When Sr2BN2I (space group P21/m) is calculated with DFT-r2SCAN, the rms vibrational amplitude of strontium along a single axis at T = 298 K is 0.115 Å, the rms vibrational amplitude of boron along a single axis at T = 298 K is 0.109 Å, the rms vibrational amplitude of nitrogen along a single axis at T = 298 K is 0.120 Å and the rms vibrational amplitude of iodine along a single axis at T = 298 K is 0.135 Å.

When ordered Hg0.25Zn0.75S (space group P-43m) is calculated with DFT-r2SCAN, the rms vibrational amplitude of mercury along a single axis at T = 298 K is 0.137 Å, the rms vibrational amplitude of zinc along a single axis at T = 298 K is 0.111 Å and the rms vibrational amplitude of sulfur along a single axis at T = 298 K is 0.099 Å.

We ran DFT-r2SCAN on Ba2ZnSc(BO3)3 (space group P-1) and found that its rms vibrational amplitude of barium along a single axis at T = 298 K is 0.089 Å, its rms vibrational amplitude of zinc along a single axis at T = 298 K is 0.094 Å, its rms vibrational amplitude of scandium along a single axis at T = 298 K is 0.073 Å, its rms vibrational amplitude of boron along a single axis at T = 298 K is 0.081 Å and its rms vibrational amplitude of oxygen along a single axis at T = 298 K is 0.097 Å.

When L21-Ni2TiAl is calculated with DFT-r2SCAN, the rms vibrational amplitude of nickel along a single axis at T = 298 K is 0.098 Å, the rms vibrational amplitude of titanium along a single axis at T = 298 K is 0.072 Å and the rms vibrational amplitude of aluminum along a single axis at T = 298 K is 0.077 Å.